DFT-PBEsol predicts that tungsten diboride (space group #59) has a density of states within about 0.2 eV of the Fermi energy of 0.156 states/eV per atom, a direction-averaged ωp of 4.383 eV and a direction-averaged resistivity scaling figure of merit (ρ0λ) of 18.75 10⁻¹⁶ Ω m². r²SCAN+SOC predicts that Zr2Sn (space group #140) has a density of states within about 0.2 eV of the Fermi energy of 0.411 states/eV per atom. DFT-HSE06 predicts that HfTaNbC3 (space group #44) (uniaxial strain ε = -1.5% along [100]) has a density of states within about 0.2 eV of the Fermi energy of 0.249 states/eV per atom, an E_strain of 4.429 meV/atom and a uniaxial normal stress (compression negative) of -8.251 GPa. DFT-HSE06 predicts that W3CuAl2 (space group P2/m) (on the lattice of Ti3CuAl2) has a density of states within about 0.2 eV of the Fermi energy of 0.451 states/eV per atom. mBEEF gives MgCuO2 (space group #67) (uniaxial strain ε = -1.5% along [010]) a density of states within about 0.2 eV of the Fermi energy of 0.252 states/eV per atom. DFT-HSE06 predicts that Zr4CN (space group #65) (under biaxial strain of +1% in the (010) plane) has a density of states within about 0.2 eV of the Fermi energy of 0.429 states/eV per atom, an E_strain of 4.055 meV/atom and an average in-plane stress (σxx + σyy)/2 (tensile > 0) of 3.853 GPa. WC predicts that ZrIr2Zn (space group #123) (under biaxial strain of -0.75% in the (110) plane) has a density of states within about 0.2 eV of the Fermi energy of 0.222 states/eV per atom and a ⟨vF⟩ of 5.628 10⁵ m/s. vdW-DF gives Au3ZnGa2 (space group #123) a density of states within about 0.2 eV of the Fermi energy of 0.259 states/eV per atom. v2-sregTM gives BaSr3Zn2 (space group #99) a density of states within about 0.2 eV of the Fermi energy of 0.883 states/eV per atom. DFT (LDA) predicts that Ta3NbW2 (space group #123) has a density of states within about 0.2 eV of the Fermi energy of 0.909 states/eV per atom. DFT-r2SCAN gives SrMg2Rh (space group R3m) a density of states within about 0.2 eV of the Fermi energy of 0.455 states/eV per atom, a ⟨vF⟩ of 5.353 10⁵ m/s, a direction-averaged ωp of 3.978 eV, a ħω_p,ab of 4.359 eV, a free-carrier plasma energy in the c direction of 3.078 eV and a direction-averaged resistivity scaling figure of merit (ρ0λ) of 19.68 10⁻¹⁶ Ω m². DFT-HSE06 gives Mo2AuC (space group #166) a density of states within about 0.2 eV of the Fermi energy of 0.481 states/eV per atom and a ⟨vF⟩ of 4.918 10⁵ m/s. LAK predicts that FeAlGe (space group #129) (shear strain of +4.5% between the [110] and [001] directions) has a density of states within about 0.2 eV of the Fermi energy of 0.482 states/eV per atom. rev-vdW-DF2 predicts that ScGeSe3 (space group #36) has a density of states within about 0.2 eV of the Fermi energy of 0.275 states/eV per atom. DFT-HSE06 predicts that CdLa3O (space group #221) (under uniaxial strain of +2% in the [110] direction, other dimensions fixed) (remark: doubtful) has a density of states within about 0.2 eV of the Fermi energy of 0.546 states/eV per atom. revTPSS gives W3Ta (space group #223) a density of states within about 0.2 eV of the Fermi energy of 0.719 states/eV per atom.